Calculated properties

ZrTiSi2 (Pmn21) by PET-MAD-S 1.6 (machine-learned potential) (remark: without LO-TO splitting) -> highest optical phonon frequency at Γ 418 1/cm
orthorhombic MgZr2O5 (Cmcm) by rigid-ion Morse (force field) (remark: without LO-TO splitting) -> highest optical phonon frequency at Γ 899 1/cm
rhombohedral CdZn4S5 (R3m) by PBEsol (remark: without LO-TO splitting) -> highest optical phonon frequency at Γ 344 1/cm
trigonal NbVN2 (P3m1) by PBEsol (remark: without LO-TO splitting) -> highest optical phonon frequency at Γ 657 1/cm
trigonal Ga2TeSe (P-3m1) by PET-OMat-S+D3(BJ) (machine-learned potential) (remark: without LO-TO splitting) -> highest optical phonon frequency at Γ 286 1/cm
FeCoNi (P3m1) by SevenNet-0 (machine-learned potential) (remark: without LO-TO splitting) -> highest optical phonon frequency at Γ 252 1/cm
Sn3S2Se4 (C2/m) by LDA (remark: without LO-TO splitting) -> highest optical phonon frequency at Γ 294 1/cm
AgCuAl (I4mm) by PBE (remark: without LO-TO splitting) -> highest optical phonon frequency at Γ 242 1/cm
orthorhombic CoNiB2 (Pmc2_1) by PBE (remark: without LO-TO splitting) -> highest optical phonon frequency at Γ 762 1/cm
tetragonal CaMnCoP2 (I-4m2) by PET-OMat-S (machine-learned potential) (remark: without LO-TO splitting) -> highest optical phonon frequency at Γ 417 1/cm
trigonal Si3Ge2Sn (P3m1) by PBEsol (remark: without LO-TO splitting) -> highest optical phonon frequency at Γ 464 1/cm
tetragonal RhAuPb4 (I422) by PET-OMAD-S (machine-learned potential) (remark: without LO-TO splitting) -> highest optical phonon frequency at Γ 147 1/cm